{"formula": "Ba-Mn-Au compound BaMnAu2", "sg": "P4/mmm", "xc": "MACE-MPA-0 (machine-learned potential)", "volume per atom [Å^3/atom]": 24.0}
{"formula": "Pt1 S2 Se2 V1", "case": "2D form", "xc": "GGA-PBE", "work function [eV]": 5.50}
{"formula": "Nb1 S4 Se2 Sn2", "sg": "Cm", "case": "2D form, 2 layers", "xc": "PBE+D3(BJ)", "avg. NN distance rNN [Å]": 2.532, "out-of-plane distance between the outermost atoms [Å]": 9.070, "mean spacing of neighbouring layers [Å]": 5.876}
{"formula": "orthorhombic perovskite SZO (100)", "sg": "Pnma", "case": "11.8 Å film", "xc": "rigid-ion Morse (force field)", "specific surface energy [J m-2]": 1.88}
{"formula": "La-Ag-Al compound LaAgAl3", "sg": "I4mm", "case": "(100) facet, 6.6 Å film", "xc": "PET-MAD-S 1.6 (machine-learned potential)", "specific surface energy [J m-2]": 1.19}
{"formula": "HfZrO4", "sg": "P21/m", "case": "(010) surface, 3.6 Å film", "xc": "LDA", "theoretical bandgap energy [eV]": 3.60}
{"formula": "ordered Sr0.5Ca0.5TiO3", "sg": "I-42m", "xc": "GGA-PBE", "theoretical bandgap energy [eV]": 2.27}
{"formula": "ordered Ge0.5Si0.5O2", "sg": "C2221", "case": "Bi_Ge, 1 in 4", "xc": "GGA-PBEsol", "net spin magnetization integrated over the cell [Bohr magnetons]": 1, "maximum spin magnetic moment on a single atom [Bohr magnetons]": 0.234}
{"formula": "Y-Pd compound Y3Pd4", "sg": "R-3", "xc": "r²SCAN", "unit-cell edge length a [Å]": 13.21, "lattice parameter c [Å]": 5.733}
{"formula": "ScInGe2Sb2Te8", "sg": "R3m", "xc": "r²SCAN+rVV10", "N(E) within ~0.4 eV of EF [states/eV per atom]": 0.186}
{"formula": "gallium scandium indium oxide Ga2ScInO6", "sg": "R3", "case": "V_In⁰, 40-atom cell", "xc": "GGA-PBEsol", "average displacement of first-nearest-neighbor atoms away from the defect site [Å]": 0.141, "maximum atomic displacement in the host lattice [Å]": 0.178}
{"formula": "CeTe", "sg": "Pm-3m", "xc": "HSE", "total magnetic moment per atom [μ_B/atom]": 0.94}
{"formula": "B2 nickel monoaluminide (110)", "case": "18.2 Å film", "xc": "LDA", "remark": "doubtful: it includes the strain energy of another functional's geometry", "specific surface energy [J m-2]": 2.02}
{"formula": "ruthenium vanadium oxide RuVO4", "sg": "Cmmm", "case": "(010) facet, 6.6 Å film", "xc": "GGA-PBEsol", "N(E) within ~0.2 eV of EF [states/eV per atom]": 0.708}
{"formula": "diiron arsenide (Fe2As)", "sg": "P4/nmm", "case": "(001) facet, 17.3 Å film", "xc": "r²SCAN", "N(E) within ~0.2 eV of EF [states/eV per atom]": 0.738, "spin polarization ratio near the Fermi energy [%]": -21.50, "maximum spin magnetic moment on a single atom [Bohr magnetons]": 2.725}
{"formula": "ordered Zr0.25Ti0.75", "sg": "P63/mmc", "xc": "rev-vdW-DF2", "remark": "doubtful: it includes the strain energy of another functional's geometry", "formation energy from the elements [eV/atom]": 0.03}
{"formula": "MnP-type platinum monogermanide (100)", "case": "11.5 Å film", "xc": "GGA-PBEsol", "specific surface energy [J m-2]": 1.55}
{"formula": "As4 Cd1 In2 Se1 Tl2", "sg": "R3m", "xc": "GGA-PBE", "formation energy referenced to the R3m phases of CdIn4As4Se and CdTl4As4Se [meV/atom]": 6.426}
{"formula": "Sr2SeS", "sg": "P4/mmm", "case": "(110) surface, 15.5 Å film", "xc": "PBE+D3(BJ)", "electron affinity [eV]": 2.17}
{"formula": "ε-Ag3Sn (100)", "case": "4.8 Å film", "xc": "GGA-PBEsol", "specific surface energy [J m-2]": 0.79}
{"formula": "SrCa3Se4", "sg": "Pm-3m", "xc": "GGA-PBEsol", "calculated density [g/cm^3]": 4.089, "avg. NN distance rNN [Å]": 2.984, "unit-cell edge length a [Å]": 5.969, "mean nearest-neighbour (NN) distance of strontium for a coordination number of 6 [Å]": 2.984, "mean nearest-neighbour (NN) distance of calcium for a coordination number of 6 [Å]": 2.984}
{"formula": "Mg1 Pb1 Se1 Te1", "sg": "R3m", "case": "V_Te⁰, 28-atom cell, from the pure elements", "xc": "GGA-PBEsol", "E_form [eV]": 1.77}
{"formula": "copper zinc hafnium selenide Cu2ZnHfSe4", "sg": "I-4", "case": "Ga_Zn, 1 in 4", "xc": "GGA-PBEsol", "unit-cell edge length a [Å]": 5.615, "lattice parameter c [Å]": 11.45, "average bond length at the dopant site (4 nearest neighbors) [Å]": 2.521, "relative change in volume per atom [%]": 0.612}
{"formula": "zinc tin sulfide ZnSnS2", "sg": "R3m", "case": "2D form, 3 layers", "xc": "LDA", "remark": "doubtful", "electron affinity [eV]": 4.56}